Simulation summary

At the HSE06+rVV10 on r2SCAN+rVV10 geometries level, one vanadium atom on free-standing monolayer 1H-WSe$_2$ with a vacancy of one tungsten and all its six selenium neighbours (remark: not checked against measurements; the empty opening is metastable; leaving the opening costs more) shows a barrier to pass through the sheet from where it lands of 1.09 eV.
At the rev-vdW-DF2//r2SCAN+rVV10 level, the reaction N-H* + SiH2(NEt2)2 → N-SiH2(NEt2)* + HNEt2 (first ligand exchange) on α-cristobalite SiO2(101) with 4.9 NH2 per nm² (1.63 nm² cell) (remark: not checked against measurements; the surface is metastable, as it has a lower form) shows an adsorption energy before reaction (negative if bound) of -0.84 eV, a reaction energy (from the separated reactants to the separated products) of -0.36 eV, a reaction energy (from the separated reactants to the separated products, at the best site found) of -0.48 eV, a reaction energy (from the separated reactants to the adsorbed products, before desorption) of -0.70 eV and a desorption energy of the gaseous product of 0.35 eV.
At the DD-r2SCAN level, Vac$_{P}$ in 3C-GaP (total spin moment of 0 μB in the +3 charge state and 1 μB in the +2 charge state) (remark: one charge is never the lowest (negative U); such values missed their lab check) shows a vertical emission energy if radiative (electron capture at charge +3) of 1.76 eV and a vertical photoionization energy (hole release from charge +3) of 0.60 eV.
According to RPBE, hexagonal B2 Ti1 (P6/mmm) (AlB$_2$-type, (0001)[1$\bar{1}$00] shear, other stress components relaxed) has a true shear stress (at 1.4% shear strain) of 3.45 GPa, a true shear stress (at 3.5% shear strain) of 8.55 GPa, a true shear stress (at 7% shear strain) of 16.7 GPa, a true shear stress (at 10.5% shear strain) of 24.1 GPa, a true shear stress (at 14% shear strain) of 30.3 GPa and a true shear stress (at 17.5% shear strain) of 35.4 GPa.